First-principles data

compound; system; theory; shortest bond from adsorbate Zr to surface Cl [Å]; shortest bond from adsorbate Cl to surface Al [Å]; largest change in Zr-Cl bond length on adsorption [Å]
ZrCl₄ adsorbed on chlorinated α-Al₂O₃(0001) bearing 5.1 terminal Cl and 5.1 bridging OH per nm²; 0.73 intact molecules per nm²; r2SCAN+rVV10; 2.62; 2.37; 0.272